{"compound": "step from TiBr2* + H* to TiBr* + HBr* on the C49-TiSi2(021) slab terminated by silicon (axes chosen so that b > c > a)", "method": "rev-vdW-DF2", "TS Ti···Br distance (bond cleavage) [Å]": 3.40, "dTS(Br-H), forming bond [Å]": 1.48, "TS imaginary mode frequency with a frozen slab (absolute value) [1/cm]": 19, "q_Bader(ads) at the TS [e]": 0.58, "E_ZPE(TS) − E_ZPE(IS) [eV]": -0.03}
{"compound": "the reaction TiBr4* + AlCl3* → AlBrCl3* + TiBr3* on Al-terminated γ-TiAl(110)", "method": "rev-vdW-DF2", "remark": "close to its periodic image, so may depend on the cell's size; further bonds break past the saddle", "TS Ti···Br distance (bond cleavage) [Å]": 3.98, "dTS(Br-Al), forming bond [Å]": 3.11, "TS imaginary mode frequency with a frozen slab (absolute value) [1/cm]": 52, "q_Bader(ads) at the TS [e]": -2.95, "E_ZPE(TS) − E_ZPE(IS) [eV]": -0.01}
{"compound": "the reaction Ti(NH2)Br* → Ti(NH2)* + Br* on N/Ti-terminated TiN(100)", "method": "rev-vdW-DF2", "TS Ti···Br distance (bond cleavage) [Å]": 4.29, "TS imaginary mode frequency with a frozen slab (absolute value) [1/cm]": 8, "q_Bader(ads) at the TS [e]": -0.29, "E_ZPE(TS) − E_ZPE(IS) [eV]": -0.02}